Task: estimate the r²SCAN on r²SCAN+rVV10 geometries result for reacted Sn(NMe2)4 (turned into C8H25N4Sn (with H from the slab, on Hf and O)) on hydroxylated (-111) surface of monoclinic HfO2 with 2.3 terminal and 2.3 bridging OH groups per nm² (coverage 0.76 per nm²) (remark: other products may be lower).
Answer: ΔVL on adsorption with respect to the adsorbate-free substrate -0.99 eV

Task: estimate the r²SCAN on r²SCAN+rVV10 geometries result for reacted HfF4 (turned into ClF4Hf (with Cl from the slab, on Si)) on Si(100)-(2×1) with two Cl atoms per dimer, one at each end (coverage 0.85 per nm²) (remark: other products may be lower).
Answer: ΔVL on adsorption with respect to the adsorbate-free substrate 0.53 eV

Q: What does r²SCAN on r²SCAN+rVV10 geometries give for intact adsorbed pyridine on clean β-Si3N4(0001) surface (coverage 0.67 per nm²) (remark: the surface is metastable, as it has a lower form)?
A: The ΔVL on adsorption with respect to the adsorbate-free substrate is -0.45 eV.

Q: What does r²SCAN on r²SCAN+rVV10 geometries give for intact adsorbed AlEt3 on OH-terminated α-cristobalite SiO2(101) bearing 4.9 single Si–OH groups per square nanometer (coverage 0.61 per nm²)?
A: The ΔVL on adsorption with respect to the adsorbate-free substrate is 0.21 eV.

Q: What does r²SCAN on r²SCAN+rVV10 geometries give for intact adsorbed acetylacetone (enol) on α-Al2O3 (0001) (hydroxylated, bridging OH: 15.3 nm⁻²) (coverage 0.73 per nm²)?
A: The ΔVL on adsorption with respect to the adsorbate-free substrate is -0.04 eV.

Task: estimate the r²SCAN on r²SCAN+rVV10 geometries result for the adsorbed product of the step O-H* + Sn(NMe2)4 → O-Sn(NMe2)3* + HNMe2 on hydroxylated wurtzite ZnO(0001) (5.6 bridging OH/nm²) (coverage 0.92 per nm²) (remark: the slab has an unscreened polarization field; the product may have lower forms).
Answer: ΔVL on adsorption with respect to the adsorbate-free substrate 1.10 eV

Task: estimate the r²SCAN on r²SCAN+rVV10 geometries result for reacted AlMe2Cl (split into CH3AlCl (on Al and N) and CH3 (on Al)) on pristine AlN (10-10) facet (coverage 1.08 per nm²) (remark: other products may be lower).
Answer: ΔVL on adsorption with respect to the adsorbate-free substrate 0.33 eV

Q: What does r²SCAN on r²SCAN+rVV10 geometries give for the adsorbed product of the step O-H* + AlMe3 → O-AlMe2* + CH4 on InGaZnO4 (amorphous, 6.9 surface OH per nm²) (coverage 0.86 per nm²) (remark: one small patch, and a learned potential made the glass; the surface is metastable, as it has a lower form; the product may have lower forms)?
A: The ΔVL on adsorption with respect to the adsorbate-free substrate is 0.39 eV.